First-principles data

the gas-phase dissociative ionization e⁻ + MeCp → C6H6⁺ (SMILES CC1=CC=C[C]1) + H + 2 e⁻, parent molecule: methylcyclopentadienyl radical by PBE0-D3(BJ)//ωB97X-D3(BJ) (remark: not checked against measurements; a ground state's spin is unsure) → thermochemical onset at 0 K 12.78 eV
polar dissociation of an isolated MoO2 molecule to MoO⁺ and O⁻ by electron impact by r2SCAN-D4//ωB97X-D3(BJ) (remark: not checked against measurements; a ground state's spin is unsure) → thermochemical onset at 0 K 12.74 eV
gas-phase dissociative electron attachment e⁻ + n-C4H10 → nPr + CH3⁻, parent molecule: butane by B2GP-PLYP-D3(BJ)//ωB97X-D3(BJ) (remark: not checked against measurements) → thermochemical onset at 0 K 3.70 eV
dissociative ionization of gaseous BH(PH3) by electron impact to give BH + PH3⁺ + 2 e⁻ by PBE0-D3(BJ)//ωB97X-D3(BJ) (remark: not checked against measurements) → thermochemical onset at 0 K 11.10 eV
dissociative ionization of gaseous RhF2(OH) by electron impact to give RhF2 + OH⁺ + 2 e⁻ by CCSD(T)//ωB97X-D3(BJ) (remark: not checked against measurements) → thermochemical onset at 0 K 14.97 eV
electron-induced heterolytic dissociation CH3CF3 → CF3⁻ + CH3⁺ in the gas phase, parent molecule: 1,1,1-trifluoroethane by CCSD(T)//ωB97X-D3(BJ) (remark: not checked against measurements) → thermochemical onset at 0 K 12.42 eV
dissociative electron attachment to gas-phase CrO2H2 yielding H⁻ and CrO2H by PBE0-D3(BJ)//ωB97X-D3(BJ) (remark: not checked against measurements; the double hybrid and the other functionals disagree) → thermochemical onset at 0 K 1.42 eV
gas-phase dissociative ionization e⁻ + AgCl(PMe3) → AgCl⁺ + PMe3 + 2 e⁻ by B2GP-PLYP-D3(BJ)//ωB97X-D3(BJ) (remark: not checked against measurements) → thermochemical onset at 0 K 11.86 eV
the gas-phase dissociative ionization e⁻ + AlFCl → AlF + Cl⁺ + 2 e⁻ by B2GP-PLYP-D3(BJ)//ωB97X-D3(BJ) (remark: not checked against measurements) → thermochemical onset at 0 K 15.78 eV
the gas-phase dissociative ionization e⁻ + CuCl(NH3) → CuCl⁺ + NH3 + 2 e⁻ by PBE0-D3(BJ)//ωB97X-D3(BJ) (remark: not checked against measurements) → thermochemical onset at 0 K 11.73 eV
gas-phase dissociative electron attachment e⁻ + ScCl2(OiPr) → ScCl2 + OiPr⁻ by r2SCAN-D4//ωB97X-D3(BJ) (remark: not checked against measurements) → thermochemical onset at 0 K 3.41 eV
process LuI3(g) + e⁻ → LuI2(g) + I⁺(g) + 2e⁻ by CCSD(T)//ωB97X-D3(BJ) (remark: not checked against measurements; includes a large, rough spin-orbit shift) → thermochemical onset at 0 K 13.97 eV